First-principles data

chromium difluoride dioxide in P21/c, (0 0 1) slab, terminated by F over O by r²SCAN+rVV10 -> γ_surf 0.17 J m-2
NdAuSb in P63/mmc, (10-10) slab, terminated by 0.5 Nd (out of 2 Nd) over Au (out of AuSb), Sb (out of AuSb), 1.5 Nd (out of 2 Nd) and AuSb by DFT-r2SCAN -> γ_surf 1.12 J m-2
GaRuSbO6 in P42nm, (100) surface, ending in O (out of 3 O) over 2 O (out of 3 O) and GaRuSb by DFT-r2SCAN -> γ_surf 1.72 J m-2
montroydite (HgO) in Pnma, (011) surface, ending in O over 2 Hg by r²SCAN+rVV10 -> γ_surf 0.50 J m-2
BaAgTeF in P4/nmm, (1 0 1) slab, terminated by Te over AgF by r²SCAN+rVV10 -> γ_surf 0.64 J m-2
BiTa3O9 in P21/m, (1 0 -2) slab, terminated by 2 O over 2 O and O by DFT-r2SCAN -> γ_surf 0.77 J m-2
BaAg5 in P6/mmm, (10-11) slab, terminated by a half layer of Ag over Ag and BaAg2 by DFT-r2SCAN -> γ_surf 0.78 J m-2
Pd5In3 in Pbam, (0 1 0) slab, terminated by a half layer of PdIn over Pd by DFT-r2SCAN -> γ_surf 1.29 J m-2
silver(I) tellurite in P21/c, (0 1 0) slab, terminated by O over Ag by DFT-r2SCAN -> γ_surf 0.38 J m-2
K2NiO2 in I4/mmm, (101) surface, ending in K over O by r²SCAN+U -> γ_surf 0.43 J m-2
Ba2PtZn3 in Fmmm, (010) surface, ending in half a plane of BaZn2 over BaPtZn by DFT-r2SCAN -> γ_surf 0.73 J m-2
tungsten tetraboride in P63/mmc, (10-11) slab, terminated by B over 2 B by DFT-r2SCAN -> γ_surf 3.05 J m-2
Sc6IrTe2 in P-62m, (10-10) slab, terminated by Sc over Te by DFT-r2SCAN -> γ_surf 0.71 J m-2
silver orthoarsenate in P-43n, (1 0 0) slab, terminated by a half layer of Ag over 2 O by DFT-r2SCAN -> γ_surf 0.46 J m-2
ScPdPtGa in F-43m, (1 1 0) slab, terminated by ScPdPtGa over ScPdPtGa by DFT-r2SCAN -> γ_surf 1.24 J m-2
TbAl4 in Imma, (0 1 1) slab, terminated by a half layer of Al over Al and Al by DFT-r2SCAN -> γ_surf 1.19 J m-2
Sr3Ga2As4 in C2/c, (1 1 0) slab, terminated by As over Ga by r²SCAN+rVV10 -> γ_surf 0.76 J m-2
Sc2MoO6 in P42/mnm, (1 0 0) slab, terminated by O over 2 O by DFT-r2SCAN -> γ_surf 0.99 J m-2
Ga2GeS in I-42d, (0 0 1) slab, terminated by a half layer of Ga over GeS by DFT-r2SCAN -> γ_surf 0.88 J m-2
alpha-calcium tetrahydroborate in Fddd, (1 1 1) slab, terminated by a half layer of H over H by DFT-r2SCAN -> γ_surf 0.17 J m-2
CuAgZn2 in P4/mmm, (1 0 2) slab, terminated by Zn over CuAg by DFT-r2SCAN -> γ_surf 1.14 J m-2
Sc8C3N in R-3m, (0001) surface, ending in 4 Sc over C3N by DFT-r2SCAN -> γ_surf 1.31 J m-2
Pd2In in Pnma, (0 0 1) slab, terminated by Pd over In by DFT-r2SCAN -> γ_surf 1.33 J m-2
UFe2Si2 in I4/mmm, (103) surface, ending in Fe over Si by DFT-r2SCAN -> γ_surf 1.60 J m-2